First-principles data

near-interfacial C atom occupying one Si site in a stack of SiO2 on the polar planes of 4H-SiC, interface 2, 4H-SiC (000-1) (C face)/amorphous SiO2, d = 1.3 Å into the SiO2, site bonded to 4 O atoms | r2SCAN meta-GGA (remark: one site in one model; one charge is only metastable; the same calculation in HSE06 missed its lab check) | (+2/+1) charge transition level above the VBM of 4H-SiC -0.56 eV | (+2/0) charge transition level above the VBM of 4H-SiC -0.35 eV | (+1/0) charge transition level above the VBM of 4H-SiC -0.15 eV